DFT results

Cd₂MnS₃ in P6₃mc, no. 186, (112̄0) in-plane biaxial strain of +3%, no out-of-plane cell relaxation
functional: PBE0
remark: not the ground state
calculated energy band gap: 2.48 eV